Calculated properties

transition-state theory on ωB97M-V//r²SCAN+rVV10 with a CCSD(T) cluster correction run on amorphous SiO2 surface with an OH density of 4.1 nm⁻², reaction O-H* + O-PCl2* → (O)2PCl* + HCl (later ligand exchange; following O-H* + PCl3 → O-PCl2* + HCl; the grafted P is bonded to one O of the surface), surface cell area 1.45 nm² (remark: r2SCAN+rVV10 missed its lab check on barriers; one patch of a glass that a learned potential made) finished: log10(k/s⁻¹) at 100 °C = -7.3, log10(k/s⁻¹) at 200 °C = -3.2, log10(k/s⁻¹) at 300 °C = -0.5, log10(k/s⁻¹) at 400 °C = 1.3
transition-state theory on HSE06-D3(BJ)//r²SCAN+rVV10 with a ωB97M-V cluster correction run on β-Si3N4(0001) surface with 6.0 NH2/nm² and 6.0 NH/nm², reaction N-H* + BEt3 → N-BEt2* + C2H6 (first ligand exchange), 1.50 nm² surface cell (remark: r2SCAN+rVV10 missed its lab check on barriers) finished: log_10 k(100 °C) for barrier crossing by the adsorbed reactant (k in s⁻¹) = -8.3, log_10 k(200 °C) for barrier crossing by the adsorbed reactant (k in s⁻¹) = -3.7, log_10 k(300 °C) for barrier crossing by the adsorbed reactant (k in s⁻¹) = -0.7, log_10 k(400 °C) for barrier crossing by the adsorbed reactant (k in s⁻¹) = 1.4
transition-state theory on rev-vdW-DF2//r²SCAN+rVV10 run on OH-passivated Si(111) with one OH per outermost Si atom, etch step (*Si)3Si(OH) + HF(g) + H2O(g) → (*Si)3SiF + H2O(g) + H2O(g) (HF replacing OH, with H2O as the proton's relay), 1.15 nm² supercell (remark: r2SCAN+rVV10 missed its lab check on barriers; a higher saddle may lie on the way; the products lie above the transition state) finished: log10 of the forward rate constant (s⁻¹) at 25 °C, starting from the adsorbed reactant = -2.7, log10 of the forward rate constant (s⁻¹) at 250 °C, starting from the adsorbed reactant = 3.9, log10 of the forward rate constant (s⁻¹) at 600 °C, starting from the adsorbed reactant = 7.4
transition-state theory on r²SCAN+rVV10 run on AlN(10-10) with NH2 and H coadsorbed on all surface Al and N sites, respectively (one per site), reaction N-AlMeCl* + NH2 → N-AlMe(NH2)* + Cl (ligand's substitution by a radical; following N-H* + AlMe2Cl → N-AlMeCl* + CH4; the grafted Al is bonded to one N and one NH2 of the surface), 0.93 nm² surface cell (remark: not checked against measurements; the products lie above the transition state) finished: log_10 k(300 °C) for barrier crossing by the adsorbed reactant (k in s⁻¹) = 3.5, log_10 k(400 °C) for barrier crossing by the adsorbed reactant (k in s⁻¹) = 4.4